DFT results

We ran ωB97X-D3(BJ) on the transition state of the gas-phase protolysis Nb((CH3)3CN)(N(CH3)2)3 + N2H4 → Nb((CH3)3CN)(N(CH3)2)2(NH2NH) + HN(CH3)2 (singlet path) and found that its H-N distance (forming bond) is 1.40 Å and its H-N Mayer bond order (forming bond) is 0.34.
We ran ωB97X-D3(BJ) on the reactant complex of the gas-phase addition Mo((CH3)3CN)2Cl2 + N2H4 → Mo((CH3)3CNH)((CH3)3CN)(NH2NH)Cl2 (singlet) and found that its H-N distance (bond that the reaction breaks) is 1.02 Å, its H-N Mayer bond order (bond that the reaction breaks) is 0.98, its Mo-N distance (bond that the reaction forms) is 2.31 Å, its Mo-N Mayer bond order (bond that the reaction forms) is 0.49, its H-N distance (bond that the reaction forms) is 2.68 Å and its H-N Mayer bond order (bond that the reaction forms) is 0.00.
When the reactant complex of the protolysis reaction Zr(N(CH3)2)4 + CH3OH → Zr(N(CH3)2)3(CH3O) + HN(CH3)2 in the gas phase (singlet) is calculated with ωB97X-D3(BJ), the H-N distance (bond that the reaction forms) is 2.58 Å and the H-N Mayer bond order (bond that the reaction forms) is 0.00.
When the reactant complex of the gas-phase reaction Hf(N(CH3)2)4 + C6H5OH → Hf(OC6H5)(N(CH3)2)3 + HN(CH3)2 (singlet; second reactant: a molecular model of a phenolic hydroxyl; surface modeled: an oxidised carbon mask, or a resist) is calculated with ωB97X-D3(BJ), the H-N distance (bond that the reaction forms) is 1.80 Å and the H-N Mayer bond order (bond that the reaction forms) is 0.08.
We ran ωB97X-D3(BJ) on the gas-phase reaction Ru(dmbd)(CO)2 + Si(NH2)4 → RuH(NHSi(NH2)3)(dmbd)(CO)2 (second reactant: a molecular model of an amino group; surface modeled: silicon nitride; dmbd: 2,3-dimethylbutadiene) (remark: the new group bends back onto the metal, which a surface may not allow) and found that its H-N distance (broken bond, in the product) is 2.58 Å and its H-N Mayer bond order (broken bond, in the product) is 0.00.
We ran ωB97X-D3(BJ) on the product complex of the gas-phase protolysis Sn(N(CH3)2)4 + HI → Sn(N(CH3)2)3I + HN(CH3)2 (singlet) and found that its H-N distance (bond that the reaction forms) is 1.02 Å and its H-N Mayer bond order (bond that the reaction forms) is 0.95.
When the transition state of the gas-phase protolysis Hf(N(CH3)2)4 + (CH3)3CNH2 → Hf((CH3)3CNH)(N(CH3)2)3 + HN(CH3)2 (singlet path) is calculated with ωB97X-D3(BJ), the H-N distance (forming bond) is 1.29 Å and the H-N Mayer bond order (forming bond) is 0.42.
When the reactant complex of the gas-phase reaction MoO2(acac)2 + SiH3NHSiH3 → MoO(N(SiH3)2)(acac)2(OH) (singlet; second reactant: a molecular model of an imide bridge; surface modeled: silicon nitride; acac: acetylacetonate) is calculated with ωB97X-D3(BJ), the H-N distance (bond that the reaction breaks) is 1.02 Å, the H-N Mayer bond order (bond that the reaction breaks) is 0.88, the Mo-N distance (bond that the reaction forms) is 4.19 Å, the Mo-N Mayer bond order (bond that the reaction forms) is 0.00, the H-O distance (bond that the reaction forms) is 1.98 Å and the H-O Mayer bond order (bond that the reaction forms) is 0.05.